Calculated properties

[LAK on r2SCAN geometries] amorphous InGaZnO4 of low density (5.53 g/cm³), O atom (bonded to 1 In and 2 Ga at 1.82 to 2.15 Å), defect-free, quenched sample 6 (remark: such values missed their lab check; a learned potential made the glass): quadrupole coupling C_Q of ¹⁷O = 4.99 MHz